First-principles data

* Ba2ZnF6 (P-3m1), -0.75% uniaxial strain along [0001]: r2SCAN average strain perpendicular to the loading direction 0.249 %
* AgNi<sub>2</sub>S<sub>4</sub>V (P-42m), +1.2% uniaxial strain along [110]: r2SCAN average strain perpendicular to the loading direction -0.492 %
* Ba<sub>2</sub>Sb (I4/mmm), -1% uniaxial strain along [110]: r2SCAN average strain perpendicular to the loading direction 0.160 %
* GePt<sub>2</sub>SiTi<sub>2</sub> (R3m), -1.5% uniaxial strain along [0001]: r2SCAN average strain perpendicular to the loading direction 0.415 %
* CeFeGe<sub>3</sub> (I4mm), -2% uniaxial strain along [001]: r2SCAN average strain perpendicular to the loading direction 0.559 %
* GaInN<sub>4</sub>Sc<sub>2</sub> (P3m1), +1.6% uniaxial strain along [0001]: r2SCAN average strain perpendicular to the loading direction -0.521 %
* CdPb<sub>4</sub>STe<sub>4</sub> (R-3m), +2% uniaxial strain along [1-100]: HSE06 average strain perpendicular to the loading direction -0.647 %
* C<sub>6</sub>NbTi<sub>5</sub> (P-3m1), +3% uniaxial strain along [0001]: r2SCAN average strain perpendicular to the loading direction -0.560 %
* CdMg<sub>4</sub>O<sub>6</sub>Zn (P-3m1), -2.4% uniaxial strain along [0001]: r2SCAN average strain perpendicular to the loading direction 0.565 %
* C<sub>2</sub>SiTi (P-4m2), -1.5% uniaxial strain along [110]: r2SCAN average strain perpendicular to the loading direction 0.610 %
* chalcopyrite ZnSnN2 (I-42d), +2% uniaxial strain along [001]: r2SCAN average strain perpendicular to the loading direction -0.775 %
* HP-LaPdSn, +4.5% uniaxial strain along [11-20]: r2SCAN average strain perpendicular to the loading direction -1.265 %
* C<sub>3</sub>Si<sub>2</sub>Ta (P3m1), +2% uniaxial strain along [0001]: r2SCAN average strain perpendicular to the loading direction -0.328 %
* AsClTe (P6<sub>3</sub>mc), +2.4% uniaxial strain along [1-100]: HSE06+D3 average strain perpendicular to the loading direction -0.566 %
* InGaB2N4 (I-42m), -1.6% uniaxial strain along [001]: r2SCAN average strain perpendicular to the loading direction 0.525 %
* OSSb (I4/mmm), -1% uniaxial strain along [110]: r2SCAN average strain perpendicular to the loading direction 0.216 %